Computed values

formula, system, functional, remark, result
"Cl adsorbed on clean Ge(100)-p(2×2) with tilted dimers, 6.3 atoms/nm²", "reaction Cl(g) → Cl(surface), 1.28 nm^2 surface supercell", HSE06//r²SCAN+rVV10, r2SCAN+rVV10 missed its lab check on metals, mean reaction energy (from zero up to this coverage) -3.35 eV
rearranged configuration of a-Al₂O₃ with surface OH after HCl adsorption at 3.6 molecules/nm², "reaction HCl(g) → HCl(surface, split or whole), 1.11 nm^2 surface supercell", r²SCAN+rVV10, "not checked against measurements; a rebuilt layer, which a real surface needn't reach; one patch of a glass that a learned potential made", mean reaction energy (from zero up to this coverage) -1.24 eV; mean reaction energy (from 1.8 per nm² up to this coverage) -1.09 eV
amorphous HfO₂ with a starting OH coverage of 6.7 nm⁻² and an adsorbed HCl loading of 1.7 nm⁻², "reaction HCl(g) → HCl(surface, split or whole), 1.20 nm^2 surface supercell", r²SCAN+rVV10, not checked against measurements; one patch of a glass that a learned potential made, mean reaction energy (from zero up to this coverage) -1.57 eV; mean reaction energy (from 0.8 per nm² up to this coverage) -1.24 eV
"copper (100) surface, bare before adsorption, with 3.9 × 10¹⁴ N atoms/cm² adsorbed", "reaction NH3(g) → N(surface) + 3/2 H2(g), 1.01 nm^2 surface supercell", RPBE//r²SCAN+rVV10, r2SCAN+rVV10 missed its lab check, mean reaction energy (from zero up to this coverage) 1.65 eV